We ran DFT (r2SCAN) on the (211) facet of tetragonal MgZrAl₂ in P4/mmm, No. 123 and found that its work function is 3.84 eV.

When the (110) facet of tetragonal NpPd₈ in I4/mmm, No. 139 is calculated with DFT (r2SCAN), the work function is 4.79 eV.